Computed values

HSE06 predicts that Cr incorporated on the Hf sublattice (Cr$_\text{Hf}$) in triclinic HZO (HfZrO$_{4}$) in P$\bar{1}$, no. 2 (an ordered alloy) has a minimum Cr–O interatomic distance in charge state -1 of 1.92 Å, an off-center displacement of Cr (charge state -1) of 0.26 Å, a minimum Cr–O interatomic distance in charge state -2 of 1.97 Å and an off-center displacement of Cr (charge state -2) of 0.53 Å.